Calculated properties

Crystal  System  Functional  Remark  Result
amorphous In-Ga-Zn-O (In:Ga:Zn = 2:1:2)  O atom (bonded to 2 In, 1 Ga and 1 Zn at 2.01 to 2.26 Å), defect-free, melt-quenched sample 4  r²SCAN  such values missed their lab check; a learned potential made the glass  ¹⁷O QCC (C_Q) 2.39 MHz; asymmetry parameter η of the electric field gradient tensor 0.85
amorphous In-Ga-Zn-O (In:Ga:Zn = 10:1:1)  O atom (bonded to 3 In and 1 Ga; 3.49 Å from the defect) at interstitial H (charge +1; as a hydroxyl; nearest metals Zn at 2.2 Å, In at 2.6 Å, In at 2.7 Å, In at 2.8 Å and In at 2.9 Å)  HSE06 on r2SCAN geometries  such values missed their lab check; a learned potential made the glass  ¹⁷O QCC (C_Q) -1.88 MHz
amorphous Ga-Zn-O with Ga:Zn = 1:5  O atom (bonded to 1 Ga and 3 Zn at 1.92 to 2.15 Å), defect-free, melt-quenched sample 1  HSE06 on r2SCAN geometries  such values missed their lab check; a learned potential made the glass  ¹⁷O QCC (C_Q) -2.44 MHz
reduced-density amorphous InGaZnO4 (ρ = 5.24 g cm⁻³)  O atom (bonded to 1 In, 1 Ga and 1 Zn; 3.98 Å from the defect) at interstitial H (charge +1; as a hydroxyl; nearest metals Ga at 2.3 Å, Zn at 2.6 Å, In at 2.6 Å, Zn at 3.1 Å and Zn at 3.4 Å)  HSE06 on r2SCAN geometries  such values missed their lab check; a learned potential made the glass  ¹⁷O QCC (C_Q) 4.30 MHz
amorphous In-Zn-O with In:Zn = 1:2  O atom (bonded to 2 In and 1 Zn; to 2 In and 2 Zn without the defect; 2.85 Å from the defect) at an O vacancy (charge +2; the missing O was bonded to 4 In; nearest metals In at 2.4 Å, In at 2.4 Å, In at 2.5 Å, In at 2.7 Å and Zn at 3.0 Å)  HSE06 on r2SCAN geometries  such values missed their lab check; a learned potential made the glass; the structure isn't a minimum in HSE06; the sign means little, as η is near 1  ¹⁷O QCC (C_Q) 5.02 MHz
amorphous In-Ga-Zn-O (In:Ga:Zn = 3:2:1)  O atom (bonded to 1 In, 1 Ga and 1 Zn; 3.19 Å from the defect) at an O vacancy holding two H (charge +2; as one H on metal and a hydroxyl; the missing O was bonded to 2 In and 1 Zn; nearest metals In at 1.9 Å, Zn at 2.3 Å, In at 2.6 Å, Ga at 2.9 Å and Ga at 3.3 Å)  r²SCAN  such values missed their lab check; a learned potential made the glass  ¹⁷O QCC (C_Q) 4.00 MHz; asymmetry parameter η of the electric field gradient tensor 0.60
amorphous In-Ga-Zn-O (In:Ga:Zn = 5:1:6)  O atom (bonded to 3 In and 2 Zn; to 3 In and 1 Zn without the defect; 2.42 Å from the defect) at an O vacancy holding one H (charge +1; as H on metal; the missing O was bonded to 2 In and 2 Zn; nearest metals Zn at 2.0 Å, In at 2.3 Å, Zn at 2.4 Å, In at 2.5 Å and Zn at 2.9 Å)  r²SCAN  such values missed their lab check; a learned potential made the glass  ¹⁷O QCC (C_Q) 1.87 MHz; asymmetry parameter η of the electric field gradient tensor 0.38
amorphous In-Ga-Zn-O (In:Ga:Zn = 1:3:2)  O atom (bonded to 2 Ga and 2 Zn; 3.27 Å from the defect) at an O vacancy holding one H (charge -1; as H on metal; the missing O was bonded to 2 Ga and 1 Zn; nearest metals Zn at 1.2 Å, Ga at 1.8 Å, Ga at 2.2 Å, Zn at 3.1 Å and Zn at 3.6 Å)  r²SCAN  such values missed their lab check; a learned potential made the glass; metals trap two of the electrons, and in HSE06 such forms are almost never as stable as charge +1; includes a lasting rearrangement of the glass  ¹⁷O QCC (C_Q) 2.28 MHz; asymmetry parameter η of the electric field gradient tensor 0.78
amorphous In-Ga-Zn-O (In:Ga:Zn = 1:2:1)  O atom (bonded to 4 Zn; to 3 Zn without the defect; 2.49 Å from the defect) at interstitial H (charge -1; as H on metal; nearest metals Zn at 1.8 Å, In at 1.9 Å, Zn at 2.8 Å, Ga at 3.0 Å and Zn at 3.2 Å)  r²SCAN  such values missed their lab check; a learned potential made the glass; usually not the lowest form at this charge; includes a lasting rearrangement of the glass  ¹⁷O QCC (C_Q) 2.01 MHz; asymmetry parameter η of the electric field gradient tensor 0.09
amorphous In-Ga-Zn-O (In:Ga:Zn = 4:2:3)  O atom (bonded to 1 In and 2 Zn at 1.89 to 2.04 Å), defect-free, melt-quenched sample 2  LAK on r2SCAN geometries  such values missed their lab check; a learned potential made the glass  ¹⁷O QCC (C_Q) 3.62 MHz
amorphous In-Zn-O with In:Zn = 5:1  O atom (bonded to 3 In at 2.07 to 2.16 Å), defect-free, melt-quenched sample 2  LAK on r2SCAN geometries  such values missed their lab check; a learned potential made the glass  ¹⁷O QCC (C_Q) 5.58 MHz
amorphous In-Ga-Zn-O (In:Ga:Zn = 1:1:2)  O atom (bonded to 1 Ga and 2 Zn at 1.80 to 1.94 Å), defect-free, melt-quenched sample 1  r2SCAN with semicore states  such values missed their lab check; a learned potential made the glass  ¹⁷O QCC (C_Q) 4.64 MHz
amorphous In-Ga-Zn oxide (In:Ga:Zn = 2:1:3)  O atom (bonded to 3 In; to 4 In without the defect; 2.44 Å from the defect) at interstitial H (charge -1; as H on metal; nearest metals In at 1.8 Å, In at 2.5 Å, In at 2.9 Å, In at 3.2 Å and Zn at 3.3 Å)  LAK on r2SCAN geometries  such values missed their lab check; a learned potential made the glass; usually not the lowest form at this charge  ¹⁷O QCC (C_Q) 4.89 MHz
amorphous Ga-Zn-O with Ga:Zn = 2:1  O atom (bonded to 2 Ga and 1 Zn at 1.83 to 2.07 Å), defect-free, melt-quenched sample 1  r2SCAN with semicore states  such values missed their lab check; a learned potential made the glass  ¹⁷O QCC (C_Q) 4.29 MHz
amorphous Ga-Zn oxide (Ga:Zn = 5:1)  O atom (of a hydroxyl; neighbours Ga at 1.88 Å (which has 5 O), Zn at 2.20 Å (5 O); H at 0.964 Å; 0.96 Å from the defect) at interstitial H (charge -1; as a hydroxyl; nearest metals Ga at 2.6 Å, Zn at 2.7 Å, Ga at 3.1 Å, Ga at 3.2 Å and Ga at 3.3 Å)  r²SCAN  such values missed their lab check; a learned potential made the glass; metals trap two of the electrons, and in HSE06 such forms are almost never as stable as charge +1; includes a lasting rearrangement of the glass  ¹⁷O QCC (C_Q) -6.98 MHz; asymmetry parameter η of the electric field gradient tensor 0.35
amorphous In-Ga-O with In:Ga = 1:5  O atom (bonded to 3 Ga; 3.47 Å from the defect) at interstitial H (charge -1; as H on metal; nearest metals Ga at 1.6 Å, Ga at 2.6 Å, Ga at 3.1 Å, Ga at 3.2 Å and Ga at 3.3 Å)  LAK on r2SCAN geometries  such values missed their lab check; a learned potential made the glass; usually not the lowest form at this charge  ¹⁷O QCC (C_Q) -4.15 MHz
amorphous In-Ga oxide (In:Ga = 3:1)  O atom (bonded to 2 In and 2 Ga; 2.89 Å from the defect) at an O vacancy (charge +2; the missing O was bonded to 3 In; nearest metals In at 2.3 Å, In at 2.4 Å, In at 2.5 Å, In at 2.8 Å and Ga at 3.7 Å)  r²SCAN  such values missed their lab check; a learned potential made the glass  ¹⁷O QCC (C_Q) 3.12 MHz; asymmetry parameter η of the electric field gradient tensor 0.86
amorphous In-Ga oxide (In:Ga = 1:1)  O atom (bonded to 1 In and 2 Ga; 3.59 Å from the defect) at interstitial H (charge -1; as a hydroxyl; nearest metals Ga at 2.4 Å, In at 2.6 Å, Ga at 2.9 Å, Ga at 3.0 Å and Ga at 3.1 Å)  LAK on r2SCAN geometries  such values missed their lab check; a learned potential made the glass; metals trap two of the electrons, and in HSE06 such forms are almost never as stable as charge +1; includes a lasting rearrangement of the glass  ¹⁷O QCC (C_Q) 3.44 MHz
amorphous In-Ga-Zn-O (In:Ga:Zn = 3:1:2)  O atom (bonded to 1 In, 1 Ga and 1 Zn at 1.83 to 2.13 Å), defect-free, melt-quenched sample 3  r2SCAN with semicore states  such values missed their lab check; a learned potential made the glass  ¹⁷O QCC (C_Q) -5.18 MHz
amorphous In-Ga-Zn-O (In:Ga:Zn = 2:1:1)  O atom (bonded to 3 In and 1 Zn; 3.86 Å from the defect) at an O vacancy holding two H (charge +2; as one H on metal and a hydroxyl; the missing O was bonded to 4 In; nearest metals In at 2.0 Å, In at 2.3 Å, In at 2.4 Å, In at 2.7 Å and In at 3.6 Å)  HSE06 on r2SCAN geometries  such values missed their lab check; a learned potential made the glass  ¹⁷O QCC (C_Q) -2.22 MHz
amorphous In-Ga-Zn oxide (In:Ga:Zn = 3:1:1)  O atom (bonded to 2 In, 1 Ga and 1 Zn; 3.83 Å from the defect) at an O vacancy holding one H (charge +1; as H on metal; the missing O was bonded to 3 In; nearest metals In at 2.1 Å, In at 2.1 Å, In at 2.1 Å, Ga at 3.5 Å and In at 3.8 Å)  r²SCAN  such values missed their lab check; a learned potential made the glass  ¹⁷O QCC (C_Q) 2.59 MHz; asymmetry parameter η of the electric field gradient tensor 0.60
amorphous In-Zn-O with In:Zn = 1:3  O atom (bonded to 4 Zn; 2.96 Å from the defect) at interstitial H (charge -1; as H on metal; nearest metals Zn at 1.7 Å, Zn at 1.8 Å, Zn at 2.5 Å, Zn at 2.6 Å and Zn at 3.0 Å)  HSE06 on r2SCAN geometries  such values missed their lab check; a learned potential made the glass; usually not the lowest form at this charge; includes a lasting rearrangement of the glass  ¹⁷O QCC (C_Q) -3.85 MHz
Ga2O3 in the amorphous phase  O atom (bonded to 3 Ga at 1.85 to 1.91 Å), defect-free, melt-quenched sample 3  r2SCAN with semicore states  such values missed their lab check; a learned potential made the glass  ¹⁷O QCC (C_Q) 5.69 MHz
In2O3 in the amorphous phase  O atom (bonded to 4 In; 3.69 Å from the defect) at interstitial H (charge +1; as a hydroxyl; nearest metals In at 2.6 Å, In at 2.6 Å, In at 2.8 Å, In at 2.8 Å and In at 3.5 Å)  HSE06 on r2SCAN geometries  such values missed their lab check; a learned potential made the glass  ¹⁷O QCC (C_Q) 3.44 MHz